Calculated properties

bare Ru(0001) slab, surface Ru atom (bonded to H and 9 Ru, and to C of the adsorbate; level with the adsorbate-free surface's top heavy atom) beside intact adsorbed W(NtBu)2(NMe2)2, adsorption density 0.63 nm⁻² / PBEsol ΔSCF on r2SCAN+rVV10 geometries (remark: its lab check passed, but had no case like this; partly dissociated, with a bond stretched by over 18%; at best metastable, as a reacted form is lower) / core-level Ru 3d5/2 binding energy (from the Fermi level, calibrated to one measured line): 279.75 eV / core-level Ru 3d5/2 binding-energy shift (relative to the substrate's own line): -0.24 eV